Calculated properties

We ran GGA-PBEsol on the (001) surface of YCu4 in I4/mmm (8.9 Å film) and found that its E_vac − EF is 3.56 eV.

We ran GGA-PBEsol on Ru at the Ir position (Ru_Ir) (site 2 of 4) in La3Ir8In in Cm, No. 8 (1 out of 24) and found that its D(E) averaged from about 0.4 eV below to about 0.4 eV above EF is 0.936 states/eV per atom.

We ran HSE on Ge substituting for Ga in V2GaC in P63/mmc (1 in 8) and found that its D(E) averaged from about 0.4 eV below to about 0.4 eV above EF is 0.398 states/eV per atom.

When BaCa3Sr4Cd8 in R3m is calculated with PET-OMat-S (machine-learned potential) (remark: doubtful: the cell and its end members may not have kept one structure), the formation energy referenced to the R3m phases of BaSrCd2 and CaSrCd2 is -4.191 meV atom⁻¹.

When Hf substituting for Ti (6-fold site) in Ti2Ni in Fd-3m (1 in 16) is calculated with PET-OMat-S (machine-learned potential), the substitution energy is 0.28 eV.

When a (101)-oriented film of IrAuSn4 (thickness ≈ 11 Å, indexed as {111} in the underlying cubic cell, Ge substituted for the outermost Sn) is calculated with rMS-RPBEl, the E_vac − EF is 4.37 eV.

We ran HSEsol on LiPoO2Br(010) surface in P2_1/m, No. 11 (8.2 Å thick) and found that its calculated electronic band gap is 3.81 eV.

We ran SCAN+rVV10 on Pd9Sn2Pb in P-3m1 and found that its atomic volume is 16.0 Å3/atom.

We ran PET-OMat-S (machine-learned potential) on a neutral B interstitial (B_i) in AgZn5 in P-62m, No. 189 (supercell of 36 atoms, under zinc-rich conditions) and found that its formation energy is 2.55 eV.

We ran r2SCAN+SOC on Sb at the P position (Sb_P) in InAl3N3P in Pm, No. 6 (1 out of 4) and found that its calculated largest energy gap near the Fermi level is 0.726 eV.

When a neutral H interstitial in InGa7As8 in Pm (32-atom cell, from the pure elements) is calculated with optPBE-vdW (remark: doubtful: it includes the strain energy of another functional's geometry), the formation energy is 1.80 eV.

When NbTa6W2 in Immm, No. 71 is calculated with r²SCAN, the D(E) averaged from about 0.4 eV below to about 0.4 eV above EF is 1.025 states/eV per atom and the formation energy referenced to the I4/mmm phases of NbW8 and NbTa8 is -42.88 meV atom⁻¹.

When Al2SiO5 in Cmcm, No. 63 is calculated with r²SCAN, the reciprocal of the direction-averaged inverse hole effective mass is 2.047 m_e.

We ran r2SCAN+D3(BJ) on Mn2CoO6 in C2/m, No. 12 (remark: not the ground state) and found that its largest atomic spin magnetic moment is 2.689 μ_B.

We ran HSE on HNiOCl(11-20) surface in P6_3mc, No. 186 (5.0 Å thick) and found that its vertical distance between the film's topmost and bottommost nuclei is 3.860 Å and its shortest nearest-neighbor distance is 0.961 Å.

We ran r²SCAN on Cu2Pd4AuSn in Amm2 and found that its E_f is -0.28 eV atom⁻¹.